Simulation summary

- monoclinic hafnium dioxide (P2₁/c, monoclinic), N_O–Ti_Hf center, net charge 0, electron spin 1/2, host O site with 3 bonds to Hf averaging 2.08 Å, symmetry close to C1: DD-PBE0 on HSE06 geometries (remark: this charge is never the stable one) total hafnium spin population 0.00 electrons, total nitrogen spin population 0.84 electrons, total oxygen spin population 0.18 electrons, total titanium spin population -0.03 electrons